DFT results

| compound | symmetry | theory | E_form [eV per atom] |
|---|---|---|---|
| Ti6Pd7Al16 | Fm-3m | DFT-r2SCAN | -0.68 |